Simulation summary

amorphous SiO2 with 4.1 OH per nm², reaction O-H* + AlCl3 → O-AlCl2* + HCl, 1.45 nm² cell, gas at 10 Pa; transition-state theory on ωB97M-V//r²SCAN+rVV10 (remark: r2SCAN+rVV10 missed its lab check on sticking probabilities; one patch of a glass that a learned potential made; the adsorbed and transition states count from slightly different forms of the surface; the slab has a lower form); Arrhenius activation energy of the reaction from the adsorbed state at 250 °C: 0.65 eV; common logarithm of the forward reaction rate coefficient (per second, from the adsorbed state) at 250 °C: 5.5
amorphous Si3N4 with 4.3 NH2 and 4.3 NH per nm², reaction [C2H4S2]H* + MoO2Cl2 → [C2H4S2]MoO2Cl* + HCl at a full inhibitor layer of 1,2-ethanedithiol (bound by ethanedithiol + NH2* → C2H5S2* + NH3; 3.4 per nm²), less one molecule per cell,, 1.16 nm² cell, gas at 10 Pa; transition-state theory on rev-vdW-DF2//r²SCAN+rVV10 (remark: not checked against measurements; its edge-sharing tetrahedra may be unusually reactive; one patch of a glass that a learned potential made; the reference layer relaxed to a lower form; the slab has a lower form; with estimated vibrations); Arrhenius activation energy of the reaction from the adsorbed state at 400 °C: 0.92 eV; common logarithm of the forward reaction rate coefficient (per second, from the adsorbed state) at 400 °C: 7.5; log10 of the reverse rate constant in s⁻¹ at 400 °C: 10.8; log10 of the reaction probability at 400 °C: -6.4
bare W(110), reaction Mo(NtBu)2(NMe2)2 → Mo(NtBu)2(NMe2)* + NMe2* (Mo(NtBu)2(NMe2)2 = bis(tert-butylimido)bis(dimethylamido)molybdenum) at a full inhibitor layer of acetylacetone (enol) (bound by Hacac → C5H7O2* + ½ H2; 2.7 per nm²), less one molecule per cell,, 1.48 nm² cell, gas at 10 Pa; transition-state theory on rev-vdW-DF2//r²SCAN+rVV10 (remark: not checked against measurements; its electronic state is in doubt; with estimated vibrations); Arrhenius activation energy of the reaction from the adsorbed state at 250 °C: 0.72 eV; common logarithm of the forward reaction rate coefficient (per second, from the adsorbed state) at 250 °C: 6.2; log10 of the forward turnover frequency in s⁻¹ at 250 °C, neglecting the reverse reaction: -10.7
amorphous Al2O3 with 7.2 OH per nm², reaction OH* + imidazole → N2C3H3* + H2O, 1.11 nm² cell, gas at 10 Pa; transition-state theory on HSE06-D3(BJ)//r²SCAN+rVV10 (remark: r2SCAN+rVV10 missed its lab check on sticking probabilities; one patch of a glass that a learned potential made; other bonds change too; the slab has a lower form); Arrhenius activation energy of the reaction from the adsorbed state at 250 °C: 1.33 eV; common logarithm of the forward reaction rate coefficient (per second, from the adsorbed state) at 250 °C: -1.0; log10 of the reverse rate constant in s⁻¹ at 250 °C: 12.3; log10 of the reaction probability at 250 °C: -9.1
bare Ru(0001), reaction [C2H3O2]* + HfCl4 → Cl* + [C2H3O2]HfCl3* at a full inhibitor layer of acetic acid (bound by AcOH → C2H3O2* + ½ H2; 7.6 per nm²), less one molecule per cell,, 1.57 nm² cell, gas at 10 Pa; transition-state theory on optB88-vdW//r²SCAN+rVV10 (remark: not checked against measurements; a higher saddle may lie on the way; with estimated vibrations); Arrhenius activation energy of the reaction from the adsorbed state at 250 °C: 0.59 eV; common logarithm of the forward reaction rate coefficient (per second, from the adsorbed state) at 250 °C: 7.4; log10 of the reverse rate constant in s⁻¹ at 250 °C: 2.6; log10 of the forward turnover frequency in s⁻¹ at 250 °C, neglecting the reverse reaction: 3.6
bare TiN(100) slab, reaction MoOCl4 → MoOCl3* + Cl*, 1.16 nm² cell, gas at 10 Pa; transition-state theory on rev-vdW-DF2//r²SCAN+rVV10 (remark: this method missed its lab check on sticking probabilities; other bonds change too; the adsorbed molecule has a nearly broken bond); Arrhenius activation energy of the reaction from the adsorbed state at 250 °C: 0.57 eV; common logarithm of the forward reaction rate coefficient (per second, from the adsorbed state) at 250 °C: 7.0; log10 of the forward turnover frequency in s⁻¹ at 250 °C, neglecting the reverse reaction: 4.2